First-principles data

LiAgZnSiSe3Te [P1] was studied in evGW0@PBEsol, where its computed band gap equals 1.86 eV.
BaYZn4 [Immm] was studied in MACE-MPA-0 (machine-learned potential) (remark: doubtful: it relaxed to a cell whose proportions differ from the given one's by over 8%), where its volume equals 24.2 Å³/atom.
orthorhombic Ba2 Se3 [Cmc21, orthorhombic] was studied in PBEsol (remark: doubtful), where its mean electronic relative permittivity equals 9.764 and its long-wavelength refractive index (mean over directions) equals 3.125.
rhombohedral Cd1 Ga1 In1 O4 [R3m, rhombohedral] was studied in r²SCAN, where its volume equals 12.8 Å³/atom.
Within HSE06, Cs2SN2 [R-3m] is found to have a formation energy of -0.60 eV/atom.
Within PBEsol, MgCdO2 [R3m] is found to have a mean electron effective mass of 0.19 m_e.
BaCrF6 [R-3m] was studied in SOGGA11, where its net magnetic moment equals 0.25 μB/atom.
Within r²SCAN, cubic C [Fd-3m, cubic] (-1.2% uniaxial strain along [111]) is found to have a lowest optical phonon at the zone centre (negative if imaginary) of 1327 cm⁻¹, a mean electronic relative permittivity of 5.764, a long-wavelength refractive index (mean over directions) of 2.401 and a birefringence (extraordinary less ordinary index) of -0.030. In the lab, unstrained C (diamond, Fd-3m) shows an electronic permittivity of 5.66 and a refractive index of 2.42 (at 514.5 nm). In the lab, unstrained C (graphite, P63/mmc) shows a size of the birefringence of 0.5 (single crystal).
TaTiNb4Si4 [P4/m] (+1% biaxial strain in the (001) plane, other dimensions held) was studied in r²SCAN (remark: without LO-TO splitting), where its highest zone-center phonon frequency equals 468 cm-1.
Within r²SCAN, Ta2NbVN4 [Pmm2] is found to have a formation energy of -1.30 eV/atom.
monoclinic Cd1 In1 N4 P1 Zn1 [Pc, monoclinic] was studied in AM05 (remark: doubtful: it includes the strain energy of another functional's geometry), where its formation energy equals -0.19 eV/atom.
Within LDA, orthorhombic Mo1 Ni1 Ti2 [Cmmm, orthorhombic] is found to have a volume of 13.8 Å³/atom.